Simulation summary

Crystal	System	Theory	Remark	Diffusion jump length λ [Å]	Maximum net host-atom displacement Δr_max for the jump [Å]	ΔE‡ for that one hop from the shallower to the deeper site (coarser settings) [eV]	ΔE‡ for that one hop from the deeper to the shallower site (coarser settings) [eV]
amorphous SiBCN with 8% H (modelled as Si28B24N54C8H10)	one CO molecule, at one cell's bottleneck, in a ring of 8 Si, 3 B and 11 N atoms, centred 2 Å from the nearest atom of the undisturbed glass, closest contact O to H 2.20 Å	r2SCAN+rVV10	the glass is a bond-switching model; for the intact gas, which may also react with the glass	6.1	0.1	1.38	1.42
a-SiO2 with OH:Si = 1:6 (Si36O75H6 cell)	one Xe atom, at one supercell's bottleneck, with a closest Xe–H contact of 2.69 Å and its centre 1.1 Å from the nearest atom of the empty host	r2SCAN+rVV10	the glass is a bond-switching model	5.7	1.0	0.26	0.91
a-SiOC (9 at.% C, H-free, Si42C10O64 supercell)	one HF molecule, bottleneck of one cell, ring = 9 Si + 9 O, d(bottleneck center–nearest atom) = 2.42 Å in the unperturbed host, guest–host d_min = 1.57 Å for H···O	r2SCAN+rVV10	the glass is a bond-switching model; for the intact gas, which may also react with the glass	3.5	0.1	0.15	0.23
amorphous ZrO2	one Ar atom, at one cell's bottleneck, in a ring of 5 Zr and 5 O atoms, centred 1.74 Å from the nearest atom of the undisturbed glass, closest contact Ar to O 2.36 Å	r2SCAN+rVV10	a learned potential made the glass; bonds of the glass change; a lower path may be missing	3.9	1.1	2.47	2.52
Al2SiO5 in non-crystalline form	one H2O molecule, at one cell's limiting aperture, a ring window of 4 Al, 2 Si and 6 O atoms, centered 1.58 Å from the closest atom of the undeformed glass, nearest contact H–O 1.35 Å	r2SCAN+rVV10	a learned potential made the glass; for the intact gas, which may also react with the glass; a lower path may be missing	5.0	1.3	1.57	2.14
organosilicate glass (SiCOH) with two methyl groups to three Si (modelled as Si27C18O45H54)	one NH3 molecule, at one cell's bottleneck, centred 1.89 Å from the nearest atom of the undisturbed glass, closest contact H to H 1.87 Å	r2SCAN+rVV10	the glass is a bond-switching model; a lower path may be missing	5.9	1.9	0.53	0.66
densified amorphous SiO2	one NO molecule, at one cell's bottleneck, in a ring of 8 Si and 8 O atoms, centred 1.93 Å from the nearest atom of the undisturbed glass, closest contact O to O 2.39 Å	r2SCAN+rVV10	the glass is a bond-switching model; the search can miss sites where the gas takes an electron or reacts	3.7	0.3	0.38	0.89
amorphous C96H54 (a-C:H, [H] = 36 at.%)	one N2 molecule, bottleneck of one simulation box, all-C ring of size 25, nearest atom of the unperturbed glass 1.52 Å from the center, minimum guest–host separation r(N···H) = 2.10 Å	r2SCAN+rVV10	the glass is a bond-switching model; for the intact gas, which may also react with the glass	7.9	0.3	1.60	1.62
Si30C10O55H30 model of organosilicate glass (SiCOH) with a methyl-to-silicon ratio of 1:3	one He atom, at the migration bottleneck of one model cell, inside a ring containing 11 Si and 11 O, centre 1.78 Å from the nearest atom of the guest-free glass, minimum guest–host distance 2.09 Å (He–H)	r2SCAN+rVV10	the glass is a bond-switching model	5.2	0.1	0.23	0.24
fluorinated silica glass (SiOF) at 7 at.% F (simulated as Si36F8O68)	one Ar atom, bottleneck of one cell, ring = 7 Si + 7 O, d(bottleneck center–nearest atom) = 2.01 Å in the unperturbed host, guest–host d_min = 2.72 Å for Ar···O	r2SCAN+rVV10	the glass is a bond-switching model	5.3	0.4	0.38	1.07
Si22C22O33H66 model of organosilicate glass (SiCOH) with a methyl-to-silicon ratio of 1	one HF molecule, at one supercell's bottleneck, with a closest H–H contact of 1.98 Å and its centre 1.59 Å from the nearest atom of the empty host	r2SCAN+rVV10	the glass is a bond-switching model	2.3	1.8	0.16	0.20
borosilicate glass with four B to 15 Si (modelled as Si30B8O72)	one Ar atom, at one cell's bottleneck, in a ring of 7 Si, 3 B and 10 O atoms, centred 2.34 Å from the nearest atom of the undisturbed glass, closest contact Ar to B 2.71 Å	r2SCAN+rVV10	the glass is a bond-switching model	5.0	0.2	0.50	0.68
Nb2O5 in non-crystalline form	one H2 molecule, bottleneck of one cell, ring = 6 Nb + 6 O, d(bottleneck center–nearest atom) = 1.95 Å in the unperturbed host, guest–host d_min = 1.93 Å for H···O	r2SCAN+rVV10	a learned potential made the glass	4.3	0.2	0.53	0.75
hydrogenated a-SiCN containing 39 atom % H (Si36N22C28H54 supercell)	one He atom, at one supercell's bottleneck, with a closest He–H contact of 2.09 Å and its centre 1.96 Å from the nearest atom of the empty host	r2SCAN+rVV10	the glass is a bond-switching model	5.0	0.1	0.10	0.11
B- and P-doped silica glass with B:P:Si = 3:2:14 (simulated as Si28B6P4O75)	one Xe atom, at one supercell's bottleneck, with a closest Xe–O contact of 2.83 Å and its centre 1.57 Å from the nearest atom of the empty host	r2SCAN+rVV10	the glass is a bond-switching model; a lower path may be missing	7.5	0.5	2.16	2.43
AlN in non-crystalline form	one H2 molecule, bottleneck of one cell, ring atoms: 3 Al and 3 N, center to nearest atom of unperturbed glass: 1.78 Å, shortest contact: 1.76 Å for H–Al	r2SCAN+rVV10	a learned potential made the glass; for the intact gas, which may also react with the glass	4.0	0.1	2.84	3.47
hydrogenated amorphous silicon carbide (SiC:H) with 42% H (modelled as Si40C44H60)	one HF molecule, at one cell's bottleneck, centred 1.68 Å from the nearest atom of the undisturbed glass, closest contact H to H 1.30 Å	r2SCAN+rVV10	the glass is a bond-switching model	3.8	0.1	0.55	0.57
HfO2 in non-crystalline form	one Kr atom, at one supercell's bottleneck, with a closest Kr–O contact of 2.43 Å and its centre 1.18 Å from the nearest atom of the empty host	r2SCAN+rVV10	a learned potential made the glass; bonds of the glass change; the gas only turns or shifts at the saddle; the barrier is only a lower bound for its path; a lower path may be missing	0.6	1.3	0.28	0.61
TiSi2O6 in non-crystalline form	one H2 molecule, at one cell's limiting aperture, a ring window of 1 Ti, 7 Si and 8 O atoms, centered 1.78 Å from the closest atom of the undeformed glass, nearest contact H–O 2.24 Å	r2SCAN+rVV10	a learned potential made the glass	6.1	0.6	0.40	0.48
amorphous organosilica (SiCOH) with a quarter of its siloxane linkages replaced by Si-CH2-Si (represented by Si32C16O48H32)	one Ar atom, at the bottleneck of one simulation cell, in a ring of 10 Si, 3 C and 7 O atoms, centered 1.68 Å from the nearest atom of the unperturbed glass, shortest contact Ar–H 2.31 Å	r2SCAN+rVV10	the glass is a bond-switching model	6.8	0.3	0.89	1.37
PSG with a 1:8 P:Si atomic ratio (modeled as Si32P4O74)	one CO molecule, at one supercell's bottleneck, with a closest O–O contact of 2.53 Å and its centre 2.21 Å from the nearest atom of the empty host	r2SCAN+rVV10	the glass is a bond-switching model	7.5	0.1	1.03	1.07
hydrogenated amorphous silicon nitride (a-SiN:H, 20 at.% H, Si44N62H26 supercell)	one CO molecule, at the migration bottleneck of one model cell, inside a ring containing 9 Si and 9 N, centre 1.87 Å from the nearest atom of the guest-free glass, minimum guest–host distance 1.84 Å (C–H)	r2SCAN+rVV10	the glass is a bond-switching model; for the intact gas, which may also react with the glass	2.2	1.5	0.07	0.45
Si4O5N2 in non-crystalline form	one CO molecule, at one cell's limiting aperture, a ring window of 8 Si, 3 N and 5 O atoms, centered 1.92 Å from the closest atom of the undeformed glass, nearest contact C–O 2.34 Å	r2SCAN+rVV10	a learned potential made the glass; for the intact gas, which may also react with the glass	3.2	0.8	0.12	1.01
amorphous sp²-bonded BN	one He atom, at one cell's bottleneck, in a ring of 7 B and 7 N atoms, centred 2.01 Å from the nearest atom of the undisturbed glass, closest contact He to N 2.16 Å	r2SCAN+rVV10	the glass is a bond-switching model	7.5	0.1	0.56	1.12
amorphous SiOCN with 11 at.% H (Si40O40N18C10H14 model)	one HF molecule, at one cell's bottleneck, in a ring of 12 Si, 1 C, 5 N and 6 O atoms, centred 2.33 Å from the nearest atom of the undisturbed glass, closest contact H to H 1.78 Å	r2SCAN+rVV10	the glass is a bond-switching model; for the intact gas, which may also react with the glass; one of the path's saddles is unconfirmed, so the barrier may be too low	3.4	0.4	0.34	0.43
a-Si:H with 10 at.% H (H12Si108 model)	one HF molecule, in the bottleneck ring (7 Si) of one supercell, centered 1.93 Å from the nearest atom of the undistorted network, nearest contact 1.87 Å (H–Si)	r2SCAN+rVV10	a learned potential made the glass; for the intact gas, which may also react with the glass	5.0	0.6	1.14	2.31
TiO2 in non-crystalline form	one Ne atom, bottleneck of one cell, ring = 7 Ti + 7 O, d(bottleneck center–nearest atom) = 1.62 Å in the unperturbed host, guest–host d_min = 2.18 Å for Ne···O	r2SCAN+rVV10	a learned potential made the glass; bonds of the glass change; the barrier is only a lower bound for its path	2.2	0.8	0.11	0.12